{"compound": "L12 Pd3Ag", "system": "under biaxial strain of -2.25% in the (001) plane, other dimensions fixed", "method": "GGA-PBEsol", "lowest optical phonon at the zone centre (negative if imaginary) [cm⁻¹]": 158.4}
{"compound": "Sr2PtAl2Ga", "space_group": "P-6m2, #187", "method": "MACE-MPA-0 (machine-learned potential)", "lowest optical phonon at the zone centre (negative if imaginary) [cm⁻¹]": 57.90}
{"compound": "Zr2InN", "space_group": "P63/mmc, #194", "system": "-0.75% biaxial strain parallel to (0001)", "method": "r²SCAN", "lowest optical phonon at the zone centre (negative if imaginary) [cm⁻¹]": 65.86}
{"compound": "Hf3V2In", "space_group": "Cmmm, #65", "method": "HSE", "lowest optical phonon at the zone centre (negative if imaginary) [cm⁻¹]": 42.49}
{"compound": "Li3SbSe4", "space_group": "I-42m, #121", "method": "r²SCAN", "lowest optical phonon at the zone centre (negative if imaginary) [cm⁻¹]": 58.87}
{"compound": "laitakarite (Bi4Se2S)", "method": "LDA", "lowest optical phonon at the zone centre (negative if imaginary) [cm⁻¹]": 29.22}
{"compound": "Ga4Al2BP7", "space_group": "R3m, #160", "method": "GGA-PBEsol", "lowest optical phonon at the zone centre (negative if imaginary) [cm⁻¹]": 47.74, "mean lattice thermal conductivity at 300 K [W/(m K)]": 16.91, "lattice thermal conductivity across the c axis at 300 K [W/(m K)]": 18.05, "mean lattice thermal conductivity at 300 K with a single isotope of each element [W/(m K)]": 17.20}
{"compound": "ReCoGe", "space_group": "P63/mmc, #194", "method": "GGA-PBEsol", "lowest optical phonon at the zone centre (negative if imaginary) [cm⁻¹]": -45.61}
{"compound": "Hf4Mo", "space_group": "I4/m, #87", "method": "r²SCAN", "lowest optical phonon at the zone centre (negative if imaginary) [cm⁻¹]": 43.40}
{"compound": "CaGaAlTe4", "space_group": "P4/nbm, #125", "method": "r²SCAN", "lowest optical phonon at the zone centre (negative if imaginary) [cm⁻¹]": 45.10}
{"compound": "Ta2WTiC4", "space_group": "Amm2", "method": "GGA-PBEsol", "lowest optical phonon at the zone centre (negative if imaginary) [cm⁻¹]": 72.89, "electron-phonon coupling constant λ": 0.747, "electrons' mean free path at 300 K [nm]": 2.366}
{"compound": "Cu2InAlS2Se2", "space_group": "C2, #5", "method": "HSE", "lowest optical phonon at the zone centre (negative if imaginary) [cm⁻¹]": 62.91}